First-principles data

HSE06 gives Ca5TeSe4 (R-3m) a calculated lowest direct bandgap of 3.12 eV and a calculated Eg^SOC of 1.96 eV.

PBE0 gives tetragonal Al2PI2Br (I-4, #82) a calculated lowest direct bandgap of 3.67 eV, a calculated density of 3.69 g/cm^3 and a decomposition energy (negative if stable) of 71 meV/atom.

r2SCAN, averaged at 300 K, over all directions gives trigonal Cu3Al7O12 (P-31m, #162) an avg. mh* of 5.71 m_0.

r2SCAN gives a (0 1 0)-oriented orthorhombic CsNbB2O6 surface (Pmn2_1, #31) a valence band maximum below the vacuum level of 6.21 eV.

r2SCAN+rVV10 predicts that rhombohedral CuGeSbTe (R-3m, #166) has a magnetization M of 0.00 μ_B/atom.

optB88-vdW gives a (0001)-oriented rhombohedral Sb9Te4 surface (R-3m, #166) a γ_surf of 0.27 J/m².

r2SCAN predicts that a (20-21)-oriented NiAs-type VP surface has a γ_surf of 1.90 J/m².

r2SCAN+rVV10 gives orthorhombic NiPSe (Pbcn, #60) a magnetization M of 0.00 μ_B/atom.

r2SCAN+rVV10, against HSE06's band edges predicts that Li_Mg in trigonal Mg6PdHf5Br36 (P321, #150) has an EA − EV of 1.36 eV and a depth of the defect's deepest level from the nearer band edge of 0.85 eV.

r2SCAN gives monoclinic Ba8Bi3AsSe2 (P2_1/m, #11) a r2SCAN high-frequency relative permittivity of 8.38.

r2SCAN+rVV10 gives triclinic In15B2As15S62F2 (P1, #1) a calculated E_gap of 1.77 eV.

r2SCAN+rVV10 predicts that trigonal Li2Mo6Se3S3 (P-3, #147) has a calculated E_gap of 0.25 eV.

r2SCAN gives tetragonal Hf4MoN5 (I4/m, #87) a ΔHf of -1.59 eV per atom.

r2SCAN gives tetragonal SnGe2O6 (P4_2/mnm, #136) a shear modulus of elasticity of 126 GPa and a modulus of elasticity in tension of 320 GPa.

r2SCAN+rVV10 gives monoclinic CsY16Ni14Bi14Te4 (Pm, #6) a ΔHf of -0.88 eV per atom.

HSE06 gives orthorhombic Ti3O3N2 (Immm, #71) a magnetization M of 0.00 μ_B/atom.

r2SCAN predicts that orthorhombic TlBa2SmO5 (Pnma, #62) (remark: 4f levels left out) has a calculated E_gap of 1.11 eV.

r2SCAN gives a neutral Se vacancy in needle-like SrHfSe3 (Pnma) a vacancy-induced change in total magnetic moment of 0.00 μ_B.

r2SCAN+rVV10 gives Ba6Pb7HgSe14 (R-3) a magnetization M of 0.00 μ_B/atom.

r2SCAN predicts that a (1 1 1)-oriented L12 MnPt3 surface has a r2SCAN molecular adsorption energy of H2S of -0.40 eV.

r2SCANh predicts that AlReO4 (C2/m) has a maximum local magnetic moment of 0.37 μ_B and a saturation magnetization of 0.00 T.

r2SCAN gives TaNi6Te2 (I4mm) a shear modulus of elasticity of 54 GPa and a modulus of elasticity in tension of 143 GPa.

r2SCAN gives monoclinic La2ScZr4S10 (C2/m, #12) a magnetization M of 0.00 μ_B/atom.

r2SCAN+rVV10 gives neutral V_Ag in orthorhombic Cs2AgTaTe4 (Fddd, #70) a vacancy-induced change in total magnetic moment of 0.00 μ_B.